Calculated properties

| Formula | Case | Method | Remark | Result |
|---|---|---|---|---|
| the reaction AlH(CH3)2* → Al(CH3)2* + H* on Al/Ni-terminated NiAl(110) precovered with 7.5 Cl per nm² | 0.94 nm² cell | RPBE//rev-vdW-DF2 | the layer rearranges into a higher form than its reference, and a lower one may exist; the saddle has no imaginary mode on a rigid slab; the saddle is mainly another motion than the bond's breaking | activation barrier from the adsorbed reactant 0.14 eV; reverse activation barrier from the separately adsorbed products 0.32 eV |
| the reaction HCOOH* → CHOH* + O* on Ru(0001) precovered with 9.8 O per nm² | 1.02 nm² cell | optB88-vdW//rev-vdW-DF2 | the same calculation in rev-vdW-DF2 missed its lab check on clean surfaces' barriers; the barrier may be too high, as the path starts above the reactants' lowest state | activation barrier from the adsorbed reactant 1.41 eV; reverse activation barrier from the separately adsorbed products 0.76 eV; energy of the transition state relative to the gas-phase reactant 0.44 eV; energy of the transition state less that on the clean surface, both relative to the gas 0.68 eV |
| surface reaction CH4(a) → CH3(a) + H(a) on Rh(211) at a pre-existing CH3 coverage of 7.5 nm⁻² | slab cell with a surface area of 1.07 nm² | rev-vdW-DF2 | this method missed its lab check on clean surfaces' barriers | activation barrier from the adsorbed reactant 1.33 eV; reverse activation barrier from the separately adsorbed products 0.41 eV; energy of the transition state relative to the gas-phase reactant 1.20 eV; energy of the transition state less that on the clean surface, both relative to the gas 0.98 eV |
| H2 dissociation (H2* → 2 H*) on Mo(321) with 3.0 preadsorbed (CH3)3CN per nm² | slab cell with a surface area of 1.67 nm² | RPBE//rev-vdW-DF2 | the layer rearranges into a higher form than its reference, and a lower one may exist; an adsorbed state may be short-lived; it may split as it lands; the layer has a lower arrangement that the search missed; the search may have missed a lower arrangement of the layer; the reactant is unbound in this method, so this means little | activation barrier from the adsorbed reactant 0.01 eV |
| CH3CH(CH3)OH* → CH3C(CH3)OH* + H* on Ir(111) already carrying 7.8 × 10¹⁴ Cl adatoms/cm² | slab cell with a surface area of 1.03 nm² | RPBE//rev-vdW-DF2 | the layer rearranges into a higher form than its reference, and a lower one may exist; the barrier may be too high, as the path starts above the reactants' lowest state; the search may have missed a lower arrangement of the layer; the barrier may be too low, as DFT didn't follow the whole path; the reactant is unbound in this method, so this means little | activation barrier from the adsorbed reactant 0.82 eV |
| reaction Co(iPr-dad)2* → Co(iPr-dad)* + iPr-dad* on Si-terminated CoSi2(111) precovered with 2.0 N(CH3)2 per nm² | 1.49 nm² cell, iPr-dad: 1,4-diisopropyl-1,4-diazabutadiene | RPBE//rev-vdW-DF2 | the barrier may be too high, as the path starts above the reactants' lowest state; DFT didn't follow the whole path; the reactant is unbound in this method, so this means little | activation barrier from the adsorbed reactant 3.54 eV |
| N(CH3)2* → CH3NCH2* + H* step on the (101) face of Al/Cu-terminated θ-CuAl2 | - | RPBE//rev-vdW-DF2 | - | activation barrier from the adsorbed reactant 1.59 eV |
| splitting of surface-bound HCl into surface-bound Cl and H on (112)-oriented, Si-terminated tetragonal WSi2 predosed with nitrogen to a surface density of 7.2 atoms/nm² | slab cell with a surface area of 1.24 nm² | r2SCAN+rVV10//rev-vdW-DF2 | the same calculation in rev-vdW-DF2 missed its lab check on clean surfaces' barriers; the surface itself rearranges; an adsorbed state may be short-lived; the saddle has no imaginary mode on a rigid slab | activation barrier from the adsorbed reactant 0.21 eV |
| surface reaction Al(C2H5)F2* → Al(C2H5)F* + F* on aluminum-terminated D023-ZrAl3(110) | - | rev-vdW-DF2 | this method missed its lab check | activation barrier from the adsorbed reactant 0.45 eV; energy of the transition state relative to the gas-phase reactant -1.62 eV |
| CH3C(CH2)NH(ads) → CH2C(CH2)NH(ads) + H(ads) on HfN(100) with mixed Hf/N termination | - | rev-vdW-DF2 | this method missed its lab check | activation barrier from the adsorbed reactant 1.21 eV |
| reaction Al(CH3)2Cl* → Al(CH3)Cl* + CH3* on Al-terminated RuAl(100) precovered with 1.9 dmbd per nm² | 1.61 nm² cell, dmbd: 2,3-dimethylbutadiene | rev-vdW-DF2 | this method missed its lab check on clean surfaces' barriers | activation barrier from the adsorbed reactant 0.81 eV; energy of the transition state relative to the gas-phase reactant -0.79 eV |
| reaction Sc(CH3C(O)CHC(CH2)O)(acac)* → Sc(acac)* + CH3C(O)CHC(CH2)O* on Sc/Si-terminated ScSi(010) (axes c < a < b) | acac: acetylacetonate | rev-vdW-DF2 | this method missed its lab check; only an estimate, as no saddle converged | activation barrier from the adsorbed reactant 2.20 eV |
| CH3C(CH2)O* dissociation to CH2C(CH2)O* + H* at the (111) surface of platinum | - | r2SCAN+rVV10//rev-vdW-DF2 | the same calculation in rev-vdW-DF2 missed its lab check | activation barrier from the adsorbed reactant 0.61 eV |